## Ba₂Sr₅Bi₃P₂ (I4/mmm, #139)
r2SCAN+rVV10 results
Ba 5p electron count per atom (filled states): 6.0
centre of gravity of the occupied Ba 5p states with respect to the Fermi energy: -13.60 eV
Bi 6s electron count per atom (filled states): 1.9
centre of gravity of the occupied Bi 6s states with respect to the Fermi energy: -9.38 eV
Bi 6p electron count per atom (filled states): 4.7
centre of gravity of the occupied Bi 6p states with respect to the Fermi energy: -0.73 eV

## Tl₂NbBr₂Cl₄ (C2/m, #12)
r2SCAN+rVV10 results
calculated Eg: 0.40 eV